{"compound": "a-InGaZnO4 at a low density of 5.24 g/cm³", "system": "In atom (bonded to 5 O at 2.07 to 2.14 Å), defect-free, melt-quenched sample 4", "method": "r2SCAN with semicore states", "remark": "such values missed their lab check, which had only other elements; a learned potential made the glass", "C_Q(¹¹⁵In) [MHz]": 168}